interstitial silicon just below the ruthenium (10$\bar{1}$1) surface, 1.5 Si/nm², most stable site at a depth of 2.15–4.3 Å | rev-vdW-DF2 (remark: metastable, as a structure with a displaced host atom lies over 1 eV lower) | vertical position of Si above the clean surface's outermost atoms: -2.45 Å | closest silicon–ruthenium contact distance: 2.20 Å | Bader charge on Si: 1.26 e